Simulation summary

| compound | space group | system | theory | calculated band gap [eV] | measured |
|---|---|---|---|---|---|
| ZnCdO2 | Pmc2_1 | ε_[001] = +2%, uniaxial | B3LYP | 1.88 | - |
| B3 aluminum monophosphide | - | pressurized to 1.5 GPa | HSE06@PBE | 2.29 | AlP (F-43m) at ambient pressure: band gap 2.45 eV (300 K, indirect) |
| sodium metaniobate | R3m | applied [1-100]–[11-20] shear of +2.25% | HSE06@PBE | 3.99 | unstrained NaNbO3 (Pbcm): band gap 3.48 eV |
| SnNbSe2Te2 | P2/m | biaxially strained by -4.5% in the (001) plane, cell otherwise fixed | DFT (LDA) | 0.00 | - |
| W2NbTaO8 | Pm | [001] axis strained by +3%, remaining dimensions unchanged | DFT-r2SCAN | 0.00 | - |
| Sn2SSe | P4/mmm | [100] axis strained by +1.6%, remaining dimensions unchanged | WC | 0.00 | - |
| tetragonal perovskite barium metatitanate | - | - | GW (G₀W₀@LDA) | 3.38 | band gap 3.3 eV |
| ScAlO3 | C2/m | -0.8% biaxial strain in the (001) plane | DFT-PBEsol | 4.13 | - |